{"compound": "oxygen vacancy (V_O) close to the interface between amorphous ZrO2 and amorphous Al2O3", "system": "a-Al2O3 side, 4.2 Å from interface 2, site with 3 Al nearest neighbors", "method": "TASK", "remark": "one site in one model; shallow levels aren't counted; includes a wider rearrangement of the stack; a lower structure may be missing", "preferred charge state for a Fermi level at the valence band top of amorphous ZrO2 [e]": 2, "equilibrium defect charge in the n-type limit, E_F = E_C of amorphous ZrO2 [e]": 0.00}